Computed values

We ran r2SCAN+rVV10 on NaBiSe2 [R-3m, no. 166] and found that its atomic volume is 26.4 Å³ per atom.

We ran r²SCAN on Ca2Cu3InGe4 [P-4m2] and found that its atomic volume is 18.6 Å³ per atom.